First-principles data

RbKAl2Sn2 (P4mm) by r2SCAN => real part of the dielectric constant at a wavelength of 633 nm 25, imaginary dielectric function ε2(633 nm) 15
hafnium niobium germanide Hf2NbGe6 (C222) by r2SCAN => real part of the dielectric constant at a wavelength of 633 nm 4.9, imaginary dielectric function ε2(633 nm) 29
HfZrRhCu intermetallic (F-43m) by r2SCAN => real part of the dielectric constant at a wavelength of 633 nm -4.0, imaginary dielectric function ε2(633 nm) 11
titanium cobalt boride Ti2CoB2 (Cmmm) by r2SCAN => real part of the dielectric constant at a wavelength of 633 nm 9.5, imaginary dielectric function ε2(633 nm) 18